alpha-cristobalite SiO2 (101) surface carrying 4.9 × 10¹⁴ single silanols/cm², band of the bend of OH bonded to Si (the higher in wavenumber of 2 such; one mode per cell) at the reacting site before the step Al-O-H* + Hf(NMe2)4 → Al-O-Hf(NMe2)3* + HNMe2 (earlier: AlMe3 monomer binds at O-H and loses Me as CH4, then H2O replaces the grafted group's Me with OH, releasing CH4 (twice)), A_cell = 1.6 nm² by rev-vdW-DF2 (remark: such values missed their lab check in r2SCAN+rVV10) -> harmonic frequency ω 1074 cm^-1